DFT results

With DFT-PBEsol, we obtain for KPrS2 (space group R-3m) a mean Fermi velocity of 0.464 10⁵ m/s, a spin polarisation near the Fermi level of 100 % and a largest spin moment on one atom of 1.977 μB.
Calculations on KPrTe2 (space group R-3m) with DFT-PBEsol yield a mean Fermi velocity of 0.456 10⁵ m/s, a spin polarisation near the Fermi level of 100 % and a largest spin moment on one atom of 2.082 μB.
With DFT-HSE06, we obtain for Ca2PtAu (space group P4/mmm) a mean Fermi velocity of 8.588 10⁵ m/s.
With SOGGA, we obtain for Au2AgAl (space group P4/mmm) (remark: doubtful) a mean Fermi velocity of 9.681 10⁵ m/s.
Calculations on ScVFe2 (space group P4/mmm) with DFT (LDA) (remark: doubtful) yield a mean Fermi velocity of 1.908 10⁵ m/s.
With OFR2, we obtain for Y2AuZn (space group Fm-3m) (remark: doubtful) a mean Fermi velocity of 4.502 10⁵ m/s.
With DFT-r2SCAN, we obtain for SrCaNiZn (space group R3m) (remark: doubtful) a mean Fermi velocity of 4.317 10⁵ m/s.
Calculations on CaY2Pd (space group P4/mmm) with DFT-r2SCAN (remark: doubtful) yield a mean Fermi velocity of 3.645 10⁵ m/s.
Calculations on TiIn (space group Pmma) with DFT-r2SCAN (remark: doubtful) yield a mean Fermi velocity of 2.287 10⁵ m/s.
Calculations on Y2IrIn (space group P4/mmm) with DFT-r2SCAN yield a mean Fermi velocity of 5.567 10⁵ m/s.
With DFT-PBEsol, we obtain for PtTe (space group P6_3/mmc) (remark: doubtful) a mean Fermi velocity of 6.531 10⁵ m/s.
With optB86b-vdW, we obtain for VPd (space group P4/nmm) (remark: doubtful) a mean Fermi velocity of 2.781 10⁵ m/s.
With DFT-r2SCAN, we obtain for Au2SnBi (space group P-6m2) (remark: doubtful) a mean Fermi velocity of 8.234 10⁵ m/s.
Calculations on Nb2C (space group P-3m1) with BLYP (remark: doubtful) yield a mean Fermi velocity of 2.697 10⁵ m/s.
With DFT-r2SCAN, we obtain for hexagonal nickel sulphide (remark: doubtful) a mean Fermi velocity of 3.511 10⁵ m/s.
Calculations on Hf2ZnIn (space group P4/mmm) with HISS (remark: doubtful) yield a mean Fermi velocity of 3.981 10⁵ m/s.